Computed values

PBE+U gives FeMoO4 (iron(II) molybdate) (I4_1md, No. 109) a largest atomic moment of 3.88 μB, a magnetisation of 0.00 T and a lead of parallel spins over the best other order of -113 meV per magnetic atom.
r2SCAN meta-GGA predicts that LiNbO3-type FeInO3 has a net magnetic moment of 0.00 μB per atom.
r2SCAN+U+rVV10 predicts that NiHPO4·4H2O (P1, No. 1) has a formation energy of -1.35 eV per atom.
r2SCAN meta-GGA predicts that Ta2ZnAl3 (R-3m, No. 166) has a net magnetic moment of 0.00 μB per atom.